With PBEsol+DMFT, we obtain for VTe3 (space group Cmcm, orthorhombic) a computed band-gap energy of 0.0 eV.

Calculations on Ga2TeSe2 (space group P1) (+2.4% biaxial strain in the (001) plane) with HSEsol yield a computed band-gap energy of 1.9 eV.

With evGW0@r2SCAN, we obtain for Ca5Bi2O2 (space group P4/mmm) (+3.6% biaxial strain in the (001) plane) a computed band-gap energy of 2.4 eV.

In the lab, Nb4N3 (tetragonal, I4/mmm) shows a band gap of 0 eV (a metal, no gap). Calculations on γ-Nb4N3 with optB88-vdW yield a computed band-gap energy of 0.0 eV.

Calculations on Al5In2As6Sb (space group R3m, rhombohedral) with DFT-HSE06 yield a computed band-gap energy of 0.4 eV.

Experimentally, Ni3Si (Pm-3m) has a band gap of 0 eV (metallic, no gap). With DFT-HSE06, we obtain for Ni3Si (space group Fm-3m, cubic) a computed band-gap energy of 0.0 eV.

With DFT-HSE06, we obtain for TiLiTl2Cl6 (space group P-3m1, trigonal) a computed band-gap energy of 2.6 eV.

With HSEsol, we obtain for Pt4Co3Fe8Mn (space group P4mm, tetragonal) a computed band-gap energy of 0.0 eV.

With HSE06@PBE, we obtain for orthorhombic InLaO3 (space group Pnma, orthorhombic) (under biaxial strain of +2.4% in the (001) plane) a computed band-gap energy of 4.0 eV.

With DFT-r2SCAN, we obtain for MgZr4InC2 (space group P-6m2) a computed band-gap energy of 0.0 eV.

In experiments on GaCuO2 (phase not stated), the optical gap is 3.6 eV (direct absorption edge, at F and L points). Calculations on 2H-GaCuO2 with GW (G0W0@PBEsol) yield a computed band-gap energy of 2.1 eV.

Calculations on AlInV4C2 (space group P-6m2, hexagonal) with N12-SX yield a computed band-gap energy of 0.0 eV.

Calculations on Cs2TiI3Cl3 (space group Fmm2) with GW (G0W0@HSE06) yield a computed band-gap energy of 3.2 eV.

With DFT-HSE06, we obtain for PtAu15 (space group P-6m2) a computed band-gap energy of 0.0 eV.

Calculations on Fe3W2Si (space group P6_3/mmc, hexagonal) (parallel spin configuration) with DFT-PBEsol yield a computed band-gap energy of 0.0 eV.

Calculations on Au3Ta2 (space group I4/mmm, tetragonal) (+2% strain along the [100] axis, no transverse cell relaxation) with vdW-DF3-opt1 yield a computed band-gap energy of 0.0 eV.

With HSE06+D3, we obtain for La2Te2S (space group R-3m) (+3% biaxial strain in the (0001) plane, other dimensions held) a computed band-gap energy of 2.0 eV.

Calculations on SnAl2ZnN4 (space group Pm, monoclinic) with HISS yield a computed band-gap energy of 3.1 eV.

Calculations on C13H9NSe (space group P2_12_12_1, orthorhombic) with r2SCAN+D3(BJ) yield a computed band-gap energy of 2.6 eV.

With WC, we obtain for CdZnSeTe (space group R3m) a computed band-gap energy of 0.0 eV.

Calculations on Pb2Ca2SbPAs2 (space group P1, triclinic) with DFT-HSE06 yield a computed band-gap energy of 0.7 eV.

With r2SCAN+rVV10, we obtain for PtHf4Se5Te5 (space group P3m1, trigonal) a computed band-gap energy of 0.0 eV.

Calculations on AgMn2Hf3 (space group P4/mmm, tetragonal) (at 15 GPa) with HSEsol yield a computed band-gap energy of 0.0 eV.

Calculations on PdCoY2C (space group P4/mmm, tetragonal) (+2% biaxial (001) strain at constant perpendicular cell length) with DFT-HSE06 yield a computed band-gap energy of 0.0 eV.